transition-state theory on r2SCAN+rVV10 run on amorphous SiO2 with 4.1 OH per nm², reaction O-H* + Ru(tmm)(CO)3 → O-Ru(CO)3(tmm·H)* (Ru(tmm)(CO)3 = tricarbonyl(trimethylenemethane)ruthenium) at a full inhibitor layer of (dimethylamino)dimethyl(octyl)silane (bound by SiMe2(nOct)(NMe2) + H* → SiC10H23* + C2H7N; 2.8 per nm²), less one molecule per cell,, 1.45 nm² cell, gas at 10 Pa (remark: not checked against measurements; one patch of a glass that a learned potential made; the reference layer relaxed to a lower form; the slab has a lower form; with estimated vibrations) finished: E_a(from adsorbed state, 250 °C) in the Arrhenius rate law = 1.64 eV, log10 of the pre-exponential factor for the reaction from the adsorbed state in s⁻¹ at 250 °C = 12.0, log10(k/s⁻¹) from the adsorbed state at 250 °C = -3.8, log10 k_r (reverse reaction, k_r in s⁻¹) at 250 °C = 0.1, log10 of the forward rate per site in s⁻¹ at 250 °C, ignoring the reverse reaction = -11.4
transition-state theory on rev-vdW-DF2//r2SCAN+rVV10 run on bare Ir(111), reaction Ru(tmm)(CO)3 → C7H5O3Ru* + H* (by C-H scission; Ru(tmm)(CO)3 = tricarbonyl(trimethylenemethane)ruthenium) at a full inhibitor layer of aniline (bound by aniline → aniline*; 1.3 per nm²), less one molecule per cell,, 1.59 nm² cell, gas at 10 Pa (remark: not checked against measurements; with estimated vibrations) finished: E_a(from adsorbed state, 250 °C) in the Arrhenius rate law = 0.07 eV, log10(k/s⁻¹) from the adsorbed state at 250 °C = 12.4, log10 k_r (reverse reaction, k_r in s⁻¹) at 250 °C = 9.4, base-10 logarithm of the reactive sticking coefficient, 250 °C = 0.0